[PBE] ordered Sr0.5Ca0.5Cd2Sb2 [P-3m1, No. 164] (remark: doubtful: it includes the strain energy of another functional's geometry): energy of mixing from SrCd2Sb2 and CaCd2Sb2 in the P-3m1 structure = 1.005 meV/atom